First-principles data

According to r2SCAN+rVV10//rev-vdW-DF2, the reaction cyclo[CH(O)CH2CH2CHCHCH2CH2CH]* → cod* + O* on Ir(100) (cod: 1,5-cyclooctadiene) (remark: not checked against measurements) has a reaction energy (each species adsorbed separately) of -0.40 eV.
At the RPBE//r2SCAN+rVV10 level, the reaction OH* + H* → O* + H2(g) (elimination from an adsorbed fragment; the group's H leaves with the other site's H) at two bonded surface atoms (In-OH and N-H) on otherwise clean InN(10-10) (1.61 nm² cell) (remark: not checked against measurements; its electronic state is in doubt; the path's product lies well above the lowest; the surface rearranged as it relaxed) shows a reaction energy (to the adsorbed products, before desorption) of 4.52 eV and a desorption energy of the gaseous product of -0.04 eV.
At the rev-vdW-DF2 level, CF3C(O)CC(CF3)O(ads) → CF2C(O)CC(CF3)O(ads) + F(ads) on the Rh(100) surface (remark: not checked against measurements) shows a reaction energy (each species adsorbed separately) of 0.01 eV.
At the r2SCAN on r2SCAN+rVV10 geometries level, the reaction Y-O + NH3 → Y-NH2 + H-O of one molecule with one Y-O bond in vitreous Y2O3 (for one 2.19 Å Y–O bond chosen for its low-energy transition state, attacked Y coordinated by 6 O, leaving O by 3 Y, Y–O–Y angles 113° and 124° to that bond) (remark: the same calculation in r2SCAN+rVV10 missed its lab check on reaction energies; a learned potential made the glass; other bonds change too; the search is unsure in glasses with a metal; the attacked bond doesn't fully break; includes a lasting rearrangement of the glass) shows a reaction energy (from the free gas and the empty glass, negative if favourable) of -0.13 eV.
At the rev-vdW-DF2 level, the reaction AlH2(iPr-amd)* → AlH2* + iPr-amd* on Al/Cu-terminated η2-CuAl(001) (axes b < c < a) (iPr-amd: N,N'-diisopropylacetamidinate) (remark: this method puts whole depositions too far uphill) shows a reaction energy (each species adsorbed separately) of -0.04 eV.
According to r2SCAN+rVV10, the etch step *Ga + *AsH + HF(g) + NH3(g) → *Ga-F + *AsH-H + NH3(g) (HF splitting its H-F bond over Ga and AsH, with NH3 as the proton's relay) on GaAs(110), with one OH on each top Ga and one H on each top As (1.35 nm² cell) (remark: not checked against measurements; other bonds change too; the surface is metastable, as it has a lower form) has a reaction energy (from the separated reactants to the separated products) of 0.79 eV and a reaction energy (from the separated reactants to the adsorbed products, before desorption) of 0.01 eV.
At the RPBE//r2SCAN+rVV10 level, the etch step ClF3(g) → Cl (on 3 Ta) + 3 F (each on 3 Ta) (ClF3 breaking its Cl-F bond) on Ta-terminated θ-TaN(0001) slab, bare (0.89 nm² surface cell) (remark: not checked against measurements; its electronic state is in doubt; the surface is metastable, as it has a lower form) shows a reaction energy (from the separated reactants to the product) of -13.99 eV.
According to optB88-vdW//rev-vdW-DF2, the reaction AlI4* → AlI3* + I* on Al-terminated D023-ZrAl3(110) (remark: this method puts whole depositions too far uphill) has a reaction energy (each species adsorbed separately) of -1.20 eV.
At the RPBE//rev-vdW-DF2 level, the CH3C(C)NCCHN* → CH3C(C)NC* + HCN* step on a mixed Al/Co-terminated CoAl(110) slab carrying 3.3 co-adsorbed AlCl per nm² (surface cell area 0.91 nm²) (remark: not checked against measurements) shows a reaction energy (each species adsorbed separately) of -0.85 eV.
According to RPBE//r2SCAN+rVV10, the etch step (*Ge)2GeF2 + Br2(g) → (*Ge)GeBrF2 + *GeBr (Br2 breaking the Ge-Ge back bond; once the site has reacted with 1 F2) on Ge(111) with every top Ge atom bearing a single F (1.25 nm² surface cell) (remark: not checked against measurements; an adsorbed atom starts beneath the surface; other bonds change too) has a reaction energy (from the separated reactants to the product, at the best site found) of -0.07 eV.
At the r2SCAN+rVV10 level, the ligand transfer F* + PCl3 → Cl* + PFCl2, which hands Cl to a top Zn atom (originally bonded to 4 F and 1 O) on fluorinated wurtzite ZnO(10-10), with 11.9 F per nm² (1.34 nm² cell) (remark: not checked against measurements; the product has a lower form; the surface is metastable, as it has a lower form) shows a reaction energy (from the separated reactants to the separated products) of -0.09 eV and a desorption energy of the gaseous product of 0.75 eV.
According to r2SCAN+rVV10//rev-vdW-DF2, cyclo[CH(CH2CH3)CH2CH2CH2CH2]* → cyclo[C(CH2CH3)CH2CH2CH2CH2]* + H* on Al/Ru-terminated RuAl(110) (remark: not checked against measurements; the slab's lower magnetic state isn't used) has a reaction energy (each species adsorbed separately) of 0.07 eV.
At the r2SCAN+rVV10//rev-vdW-DF2 level, the reaction SiIN(CH3)2* → N(CH3)2* + SiI* on Si-terminated HfSi(210) (axes b < c < a) (remark: not checked against measurements) shows a reaction energy (each species adsorbed separately) of 0.59 eV.
According to optB88-vdW//rev-vdW-DF2, the surface reaction NH2_ads → NH_ads + H_ads on Ti5Si3(0001), Si/Ti termination (remark: not checked against measurements; the program warned about an electronic state) has a reaction energy (each species adsorbed separately) of -1.79 eV.
At the rev-vdW-DF2 level, N$_{2}$H$_{4}$* → 2 NH$_{2}$* on F-precovered Ru(0001) (11.8 F/nm²) (slab area 1.02 × 10⁻¹⁴ cm² per cell) (remark: not checked against measurements) shows a reaction energy (each species adsorbed separately) of 0.34 eV.
According to RPBE//r2SCAN+rVV10, the ligand transfer F* + SiCl4 → Cl* + SiFCl3, which hands Cl to a top In atom (originally bonded to 6 F; already with 2 Cl in place of as many F) on InF3(01-12) (1.17 nm² surface cell) (remark: not checked against measurements; a state may be metastable) has a reaction energy (from the separated reactants to the separated products, in the surface's lowest form found) of -0.20 eV.
According to rev-vdW-DF2//r2SCAN+rVV10, the etch step (*Ge)(*GeCl)(*Si)SiCl + H(g) → Si-H-Ge, with the radical bridging the two atoms whose bond has parted (H• breaking the Si-Ge back bond, from the Si side) on Si0.5Ge0.5(100)-(2×1) with one Cl per dimer atom (1.22 nm² surface cell) (remark: not checked against measurements; a structure isn't fully relaxed; its electronic state is in doubt; one random arrangement of the alloy) has a reaction energy (from the separated reactants to the product) of -0.87 eV.
At the RPBE//r2SCAN+rVV10 level, the reaction O-H* + O-SnI3* → (O)2SnI2* + HI (later ligand exchange; following O-H* + SnI4 → O-SnI3* + HI; the grafted Sn is bonded to one O and one OH of the surface) on hydroxylated rutile SnO2(110), with 4.7 terminal OH and 4.7 bridging OH per nm² (1.29 nm² cell) (remark: not checked against measurements; sensitive to the slab's thickness) shows a reaction energy (to the separated products) of 0.88 eV, a reaction energy (to the adsorbed products, before desorption) of 1.07 eV and a desorption energy of the gaseous product of -0.19 eV.
According to optB88-vdW//rev-vdW-DF2, bond cleavage in adsorbed SiF3I yielding SiF2I* + F* on the Mo/Si termination of tetragonal MoSi2(110) (remark: not checked against measurements) has a reaction energy (each species adsorbed separately) of -0.95 eV.
At the rev-vdW-DF2//r2SCAN+rVV10 level, the reaction O-SiMe3* + Zr(NMe2)4 → O-Zr(NMe2)3* + SiMe3(NMe2) (inhibitor's displacement; following O-H* + SiMe3(NMe2) → O-SiMe3* + HNMe2; the grafted Si is bonded to one O of the surface) on hydroxylated α-cristobalite SiO2(101) with 4.9 single silanols per nm² (1.63 nm² surface cell) (remark: not checked against measurements; other bonds change too) shows a reaction energy (from the separated reactants to the separated products) of -1.82 eV and a reaction energy (from the separated reactants to the adsorbed products, before desorption) of -1.16 eV.
According to RPBE//rev-vdW-DF2, the reaction AlH(CH3)2* → Al(CH3)2* + H* on Al/Sc-terminated Al3Sc(111) precovered with 4.3 N(CH3)2 per nm² (1.16 nm² cell) (remark: this method puts whole depositions too far uphill) has a reaction energy (each species adsorbed separately) of 0.07 eV.
At the r2SCAN+rVV10 level, the reaction Si-O + NH3 → Si-NH2 + H-O of one molecule with one Si-O bond in amorphous TiSi2O6 (at one 1.6 Å bond picked as typical, with the attacked Si bonded to 4 O, and the leaving O to 1 Si and 2 Ti at angles of 100° and 151° to the bond) (remark: this method missed its lab check on reaction energies; a learned potential made the glass; other bonds change too; the search is unsure in glasses with a metal; the attacked bond doesn't fully break; includes a lasting rearrangement of the glass) shows a reaction energy (from the free gas and the empty glass, negative if favourable) of 0.50 eV.
At the RPBE//rev-vdW-DF2 level, the reaction Hf(CH3OH)(MeCp)2(NH2)* → Hf(MeCp)2(NH2)* + CH3OH* on Hf/N-terminated HfN(100) (remark: this method puts whole depositions too far uphill) shows a reaction energy (each species adsorbed separately) of -0.56 eV.
According to RPBE//rev-vdW-DF2, the reaction HCHO* → CH2* + O* on Mo(110) precovered with 2.3 (EtCp) per nm² (1.75 nm² cell) (remark: not checked against measurements) has a reaction energy (each species adsorbed separately) of -1.13 eV.